First-principles data

Task: estimate the HSE06 on r²SCAN+rVV10 geometries result for O-doped 2H-MoSe2 (P63/mmc, 6.25% of Se sites substituted, 2.0×10²¹ cm⁻³) (non-SOC calculation, bulk layered phase, ordered array of charge-neutral dopants, undoped lattice constants from r2SCAN+rVV10) (remark: not checked against measurements).
Answer: band velocity relative to the undoped band's (corrected for the array's band folding, conduction band, at the level that one electron per dopant would reach) 0.85, spectral weight kept by the unfolded band (conduction band, at the level that one electron per dopant would reach) 86 %, share of the band on O (conduction band, at the level that one electron per dopant would reach) 1.0 % and share of the band on the replaced atom before doping (conduction band, at the level that one electron per dopant would reach) 1.1 %